Calculated properties

Crystal	Space group	System	Theory	Remark	Result
KPrTe4	P4/nbm, #125	-	DFT (PBEsol)	-	net magnetic moment μ 0.3 μ_B/atom
ordered Sc0.375Ga0.625N	I-4m2, #119	-	LAK	-	median photon energy of the optical transitions 6.922 eV
Zr4PtAg	P4/mmm, #123	neutral zirconium-on-silver antisite, 24-atom cell	r2SCAN meta-GGA	-	N(E) within ~0.4 eV of EF 0.759 states/eV per atom
iridium triarsenide	Im-3, #204	substitutional phosphorus impurity at the arsenic site, 1 in 24	SCAN+rVV10	-	calculated maximum gap around the Fermi energy 0.265 eV; calculated energy of the lowest unoccupied state relative to the highest occupied state 0.265 eV
CoI2O6	P2_1, #4	substitutional phosphorus impurity at the oxygen site (site 1 of 6), 1 in 24	MS0	-	net spin magnetization integrated over the cell 13 μ_B; largest on-site spin moment 2.708 μ_B
W4MoS6Te4	Cm, #8	2D sheet, 1 layer	r2SCAN+D3(BJ)	-	energy of cleavage 0.4 J m⁻²
tin sesquiselenide	P-3m1, #164	2D sheet, 1 layer	HSE06+D3(BJ)	doubtful: the k-mesh, or the interpolation on it, may be too coarse	N(E) within ~0.2 eV of EF 0.252 states/eV per atom
Na2AcBiSe4	P2/m	Hf substituting for Ac, 1 in 4	r2SCAN meta-GGA	-	energy of substitution 2.5 eV
scandium sesquisulfide	Fddd, #70	(001)-oriented surface, 21.8 Å film	DFT (PBEsol)	-	IP 5.4 eV
Mg2Cd2ZnS5	Imm2, #44	-	vdW-DF2	doubtful: it includes the strain energy of another functional's geometry	E_f -1.2 eV atom⁻¹
Nb2WMo6	C2/m	(100) surface, 18.2 Å film	DFT (PBEsol)	-	specific surface energy 3.4 J m⁻²
Ni3Cu	C2/m, #12	substitutional zinc impurity at the copper site, 1 in 9	DFT (PBEsol)	-	energy of substitution -0.5 eV
C40 vanadium disilicide	P6_422, #181	(11-20)-oriented surface, 9.8 Å film	DFT (PBEsol)	-	N(E) within ~0.2 eV of EF 0.721 states/eV per atom
Cu7IrAl8O16	C2/m, #12	close pair	r2SCAN+D3(BJ)-ATM	doubtful: it includes the strain energy of another functional's geometry	pair interaction energy E_int (negative values indicate attraction) -1.490 eV
NbTi5O12	C2/m, #12	neutral titanium vacancy (site 2 of 3), 36-atom cell	HSE06 hybrid DFT	-	N(E) within ~0.4 eV of EF 0.245 states/eV per atom
Ca3Pd2As4	C2/m	(110) surface, 8.1 Å film	rMS-RPBEl	-	workfunction 3.4 eV